* BaNi2HfO6 (Cm): r2SCAN+U max. atomic moment 1.67 μ_B, magnetization 0.02 T, energy advantage of parallel spin alignment over the best alternative arrangement -48 meV per magnetic atom
* Li11MgFe12Se12S12 (C2): r2SCAN+rVV10 max. atomic moment 3.44 μ_B, magnetization 0.01 T, magnitude of the spin polarization at the Fermi level 37 %, energy advantage of parallel spin alignment over the best alternative arrangement -414 meV per magnetic atom
* CaCu5O6 (P42/mmc): r2SCAN+U max. atomic moment 0.64 μ_B, energy advantage of parallel spin alignment over the best alternative arrangement -25 meV per magnetic atom
* Mn7C (Cmcm): DFT-r2SCAN (remark: the magnetic order is undecided) max. atomic moment 4.09 μ_B, magnetization 0.35 T, magnitude of the spin polarization at the Fermi level 13 %, energy advantage of parallel spin alignment over the best alternative arrangement -212 meV per magnetic atom